Calculated properties

1. stannite Cu<sub>2</sub>CdSnS<sub>4</sub> in #121: HSE06 calculated gap between the highest occupied and lowest unoccupied levels 1.069 eV
2. ordered In<sub>0.5</sub>Al<sub>0.5</sub>P<sub>0.75</sub>As<sub>0.25</sub> in #156, tin at the aluminum position (Sn<sub>Al</sub>) (next to 1 As and 3 P), 1 in 8: DD-r2SCANH calculated gap between the highest occupied and lowest unoccupied levels 0.000 eV
3. Al7N2As5 in Cm, Cd substituting for Al (site 4 of 4), 1 in 14: mBJ calculated gap between the highest occupied and lowest unoccupied levels 0.000 eV
4. ScTl2BiSe4 in P2/m: PBEsol calculated gap between the highest occupied and lowest unoccupied levels 0.105 eV, calculated largest spacing between adjacent energy levels near the Fermi level 0.251 eV
5. β-As<sub>2</sub>Te<sub>3</sub> in #166: PBEsol calculated gap between the highest occupied and lowest unoccupied levels 0.133 eV
6. CsKCd2Sb2 in P-3m1: LDA calculated gap between the highest occupied and lowest unoccupied levels 0.000 eV
7. Ga3AlNP3 in P3m1, Zn substituting for Ga (next to 1 N), 1 in 12: PBEsol+D3(BJ) (remark: doubtful: the moment doesn't fit the electron count, so bands are partly filled on this k-mesh) calculated gap between the highest occupied and lowest unoccupied levels 0.000 eV
8. Ba<sub>3</sub>SiCl<sub>2</sub> in #71, neutral chlorine vacancy (V<sub>Cl</sub>), 30-atom cell: r2SCAN+rVV10 (remark: doubtful: the moment doesn't fit the electron count, so bands are partly filled on this k-mesh) calculated gap between the highest occupied and lowest unoccupied levels 0.000 eV